formula; space group; functional; result
MgP4O6Cl10; P-1; r2SCAN+rVV10 shifted to the HSE06 gap; "refractive index at long wavelengths 1.64; electronic permittivity 2.69; refractive index at 589 nm 1.66; birefringence at long wavelengths 0.031; birefringence at 589 nm 0.033; Abbe number 52"
Sc4Bi2AsSe; P2/m; r2SCAN meta-GGA; states at the Fermi level 0.35 per eV per atom